Compound & Space group & Case & Method & Remark & Result \\
\hline
full-Heusler Ru$_{2}$VSi & - & - & r2SCAN, with independent particles & - & extinction coefficient κ of the film at a wavelength of 365 nm 3.61; film refractive index at 365 nm 4.09 \\
LiSc$_{2}$O$_{3}$ & No. 65 & (100) surface plane & DFT-r2SCAN & - & specific surface energy 1.1 J m-2 \\
CaPdCu & No. 62 & - & DFT-r2SCAN & - & mass density 6.12 g/cm³; energy of cohesion 3.78 eV per atom; total DOS at the Fermi energy 0.332 per eV per atom \\
Ni$_{15}$O$_{16}$ & No. 166 & - & DFT-r2SCAN & the magnetic order is undecided & net spin moment 0.0 μ_B/atom \\